Crystal  Space group  Method  Result
ZnLa2Se4  Fd-3m  r2SCAN+rVV10  dE_g/dP -24.4 meV/GPa; theoretical hydrostatic deformation potential of the gap (dE_g/dlnV) 1.36 eV; theoretical hydrostatic deformation potential of the lowest direct gap (dE/d ln V) 1.36 eV; bulk modulus B 55.5 GPa
Tl2Ni(SeO4)2·6H2O  P21/c  r2SCAN+U  dE_g/dP -128 meV/GPa; theoretical hydrostatic deformation potential of the gap (dE_g/dlnV) 3.48 eV; theoretical hydrostatic deformation potential of the lowest direct gap (dE/d ln V) 3.46 eV; relative change in magnetic moment per unit volumetric strain, (dM/M)/(dV/V) -0.02; bulk modulus B 27.2 GPa
FeMgGe2O6  C2/c  r2SCAN+U  dE_g/dP -4.6 meV/GPa; theoretical hydrostatic deformation potential of the gap (dE_g/dlnV) 0.58 eV; theoretical hydrostatic deformation potential of the lowest direct gap (dE/d ln V) 0.58 eV; relative change in magnetic moment per unit volumetric strain, (dM/M)/(dV/V) 0.02; bulk modulus B 128 GPa
Ba2MgC6O6N6  R-3  r²SCAN  dE_g/dP -0.7 meV/GPa; theoretical hydrostatic deformation potential of the gap (dE_g/dlnV) 0.05 eV; theoretical hydrostatic deformation potential of the lowest direct gap (dE/d ln V) 0.05 eV; bulk modulus B 64.6 GPa